Calculated properties

SrMg (space group #221), with the lattice vectors of SrHg by SevenNet-l3i5 (machine-learned potential) (remark: without LO-TO splitting) → highest optical phonon frequency at Γ 162 cm⁻¹
ErTaC2 (space group R-3m) by SevenNet-0 (machine-learned potential) → bulk modulus B 195 GPa